near-interface C interstitial in nitrided SiO2/4H-SiC on the polar faces, 0.6 Å into the amorphous SiO2 from interface 2, the C face, (000-1), of 4H-SiC against nitrided SiO2, bonded to 2 C at charge +2, bonded to 1 C + 3 Si at charge -2 / DFT (r2SCAN) (remark: one site in one model; one charge is only metastable; includes a wider rearrangement of the stack; the defect moves or rebonds away from this site; not converged with the cell's size; its depth differs with its charge; the same calculation in HSE06 missed its lab check) / Fermi level above the 4H-SiC VBM at which charge states +2 and +1 have equal formation energy: -1.69 eV